Computed values

TiScAs2 [R-3m] | DFT (r2SCAN) | volume-normalised absorption cross-section of a small spherical particle in water over 400–700 nm 13 μm²/μm³ | volume-normalised absorption cross-section of a small spherical particle in water over 700–1350 nm 7.5 μm²/μm³
In3Ni2Y3 [P-62m] | DFT (r2SCAN) | volume-normalised absorption cross-section of a small spherical particle in water over 400–700 nm 19 μm²/μm³ | volume-normalised absorption cross-section of a small spherical particle in water over 700–1350 nm 5.3 μm²/μm³
Zr2Fe3Sn [P63/mmc] | DFT (r2SCAN) | volume-normalised absorption cross-section of a small spherical particle in water over 400–700 nm 15 μm²/μm³ | volume-normalised absorption cross-section of a small spherical particle in water over 700–1350 nm 3.9 μm²/μm³
Pt7TiGe2 [I4/mmm] | DFT (r2SCAN) | volume-normalised absorption cross-section of a small spherical particle in water over 400–700 nm 10 μm²/μm³ | volume-normalised absorption cross-section of a small spherical particle in water over 700–1350 nm 3.2 μm²/μm³
Mo4VTa3 [P4/mmm] | DFT (r2SCAN) | volume-normalised absorption cross-section of a small spherical particle in water over 400–700 nm 12 μm²/μm³ | volume-normalised absorption cross-section of a small spherical particle in water over 700–1350 nm 4.2 μm²/μm³
AgPt4Mg5 [P4/mmm] | DFT (r2SCAN) | volume-normalised absorption cross-section of a small spherical particle in water over 400–700 nm 20 μm²/μm³ | volume-normalised absorption cross-section of a small spherical particle in water over 700–1350 nm 3.8 μm²/μm³
BaSrAuGe2Si [Fmmm] | DFT (r2SCAN) | volume-normalised absorption cross-section of a small spherical particle in water over 400–700 nm 12 μm²/μm³ | volume-normalised absorption cross-section of a small spherical particle in water over 700–1350 nm 6.2 μm²/μm³
ordered LaRh2Ge0.5Si1.5 [P-4m2] | DFT (r2SCAN) | volume-normalised absorption cross-section of a small spherical particle in water over 400–700 nm 20 μm²/μm³ | volume-normalised absorption cross-section of a small spherical particle in water over 700–1350 nm 6.0 μm²/μm³
RuSnS [P21/c] | DFT (r2SCAN) | volume-normalised absorption cross-section of a small spherical particle in water over 400–700 nm 11 μm²/μm³ | volume-normalised absorption cross-section of a small spherical particle in water over 700–1350 nm 7.2 μm²/μm³
AuTa2S6 [C2/m] | r2SCAN+rVV10 | volume-normalised absorption cross-section of a small spherical particle in water over 400–700 nm 8.3 μm²/μm³ | volume-normalised absorption cross-section of a small spherical particle in water over 700–1350 nm 6.9 μm²/μm³
InPt2MgLi4 [P-4m2] | DFT (r2SCAN) | volume-normalised absorption cross-section of a small spherical particle in water over 400–700 nm 30 μm²/μm³ | volume-normalised absorption cross-section of a small spherical particle in water over 700–1350 nm 3.1 μm²/μm³
Sn5Yb3 [Cmcm] | DFT (r2SCAN) | volume-normalised absorption cross-section of a small spherical particle in water over 400–700 nm 13 μm²/μm³ | volume-normalised absorption cross-section of a small spherical particle in water over 700–1350 nm 4.1 μm²/μm³
NiSc3 [Immm] | DFT (r2SCAN) | volume-normalised absorption cross-section of a small spherical particle in water over 400–700 nm 19 μm²/μm³ | volume-normalised absorption cross-section of a small spherical particle in water over 700–1350 nm 7.9 μm²/μm³
Sn3RuLa [I4mm] | DFT (r2SCAN) | volume-normalised absorption cross-section of a small spherical particle in water over 400–700 nm 14 μm²/μm³ | volume-normalised absorption cross-section of a small spherical particle in water over 700–1350 nm 4.4 μm²/μm³
Ta4Nb5Au [P4/mmm] | DFT (r2SCAN) | volume-normalised absorption cross-section of a small spherical particle in water over 400–700 nm 15 μm²/μm³ | volume-normalised absorption cross-section of a small spherical particle in water over 700–1350 nm 3.8 μm²/μm³
Pt2ScY [P21/m] | DFT (r2SCAN) | volume-normalised absorption cross-section of a small spherical particle in water over 400–700 nm 23 μm²/μm³ | volume-normalised absorption cross-section of a small spherical particle in water over 700–1350 nm 5.7 μm²/μm³
TaSe2 [R-3m] | r2SCAN+rVV10 | volume-normalised absorption cross-section of a small spherical particle in water over 400–700 nm 24 μm²/μm³ | volume-normalised absorption cross-section of a small spherical particle in water over 700–1350 nm 5.8 μm²/μm³
ZrHf2Sb [Cmcm] | DFT (r2SCAN) | volume-normalised absorption cross-section of a small spherical particle in water over 400–700 nm 16 μm²/μm³ | volume-normalised absorption cross-section of a small spherical particle in water over 700–1350 nm 5.7 μm²/μm³
Ni12Sn3Bi [P4/mmm] | DFT (r2SCAN) | volume-normalised absorption cross-section of a small spherical particle in water over 400–700 nm 21 μm²/μm³ | volume-normalised absorption cross-section of a small spherical particle in water over 700–1350 nm 2.7 μm²/μm³
RuMnSc [Imma] | DFT (r2SCAN) | volume-normalised absorption cross-section of a small spherical particle in water over 400–700 nm 12 μm²/μm³ | volume-normalised absorption cross-section of a small spherical particle in water over 700–1350 nm 4.2 μm²/μm³
Zn4ScY [Immm] | DFT (r2SCAN) | volume-normalised absorption cross-section of a small spherical particle in water over 400–700 nm 25 μm²/μm³ | volume-normalised absorption cross-section of a small spherical particle in water over 700–1350 nm 6.6 μm²/μm³
Sc6AsTe3Se2 [C2/m] | DFT (r2SCAN) | volume-normalised absorption cross-section of a small spherical particle in water over 400–700 nm 17 μm²/μm³ | volume-normalised absorption cross-section of a small spherical particle in water over 700–1350 nm 13 μm²/μm³
Rb3Li2GaF9 [P-3m1] | DFT (r2SCAN) | volume-normalised absorption cross-section of a small spherical particle in water over 400–700 nm 0.11 μm²/μm³ | volume-normalised absorption cross-section of a small spherical particle in water over 700–1350 nm 3.1 μm²/μm³
LaCa3Te4 [I4/mmm] | r2SCAN+rVV10 | volume-normalised absorption cross-section of a small spherical particle in water over 400–700 nm 2.2 μm²/μm³ | volume-normalised absorption cross-section of a small spherical particle in water over 700–1350 nm 13 μm²/μm³